Simulation summary

| Formula | Symmetry | System | Method | Remark | Result |
|---|---|---|---|---|---|
| Ga₅ScN₆ (gallium scandium nitride) | R3 | - | r²SCAN | - | hole effective mass (harmonic mean over directions) 0.574 m₀ |
| BiSbSe₃ | R3m | - | r2SCAN+rVV10 | - | hole effective mass (harmonic mean over directions) 0.235 m₀ |
| Pb₄SSeTe₂ | Pm | - | LDA | doubtful | hole effective mass (harmonic mean over directions) 0.186 m₀ |
| KLiNb₂O₆ (potassium lithium niobium oxide) | R3m | biaxially strained by +0.8% in the (0001) plane | SCAN | doubtful | hole effective mass (harmonic mean over directions) 2.113 m₀ |
| Mg3Cd2O5 | Immm | +2% biaxial strain in the (001) plane | GGA-PBEsol | - | hole effective mass (harmonic mean over directions) 1.634 m₀; strain energy per atom 7.059 meV per atom; average in-plane stress (tensile positive) 5.098 GPa |
| GaY2N3 | P3m1 | - | WC | - | hole effective mass (harmonic mean over directions) 1.885 m₀ |
| InGaAlN₃ (indium gallium aluminum nitride) | P3m1 | biaxially strained by +2.25% in the (0001) plane | r²SCAN | - | hole effective mass (harmonic mean over directions) 0.599 m₀ |
| In₂GaAlO₆ (indium gallium aluminum oxide) | P6̄m2 | - | PBE+D3(BJ)-ATM | - | hole effective mass (harmonic mean over directions) 1.918 m₀; VRH shear modulus G 81.04 GPa; polycrystalline Young's modulus (Hill) 211.8 GPa; elastic stiffness constant C11 277.1 GPa; elastic stiffness constant C12 144.8 GPa |